DFT results

[PBEsol + non-self-consistent spin-orbit coupling on rescaled r2SCAN geometries] Al3Hf (I4/mmm), suspended (101)-oriented film, 0.81 nm in thickness,, Al3Ti-type (D022), 9 atomic planes, Al termination on both sides, truncated 0.90 Å above the next Al layer (remark: partly reconstructed from the ideal cut): Fermi-level DOS per atom = 0.245 states/(eV atom)
[r2SCAN+rVV10] a-SiO2 terminated by OH at an areal density of 4.1 nm⁻², gain peak (mostly the umbrella of CH3 bonded to Si) in the infrared difference spectrum (after less before, reacting groups only, field normal to the surface, 20 cm-1 line width) of the step O-H* + SiMe3(OMe) → O-SiMe2(OMe)* + CH4, cell covering 1.5 square nanometres (remark: not checked against measurements; one small patch, and a learned potential made the glass; the product may have lower forms): IR intensity gain per cell, expressed as a single line of equal peak height = 26 km/mol
[DFT-r2SCAN] V2AlC (P6_3/mmc), Ag(Al) defect (remark: not checked against measurements): solution energy of Ag relative to bulk Ag and bulk Al = 1.41 eV
[RPBE ΔSCF on r2SCAN+rVV10 geometries] bare TiN(100), S atom (in OS; bonded to O, and to Ti of the surface) of reacted SOCl2 (split into OS (on Ti) and 2 × Cl (on Ti)), coverage 0.86 per nm² (remark: its lab check passed, but had no case like this; other products may be lower): S 2p3/2 core-level binding energy (CLBE, Fermi-level reference, aligned to one measured peak) = 161.91 eV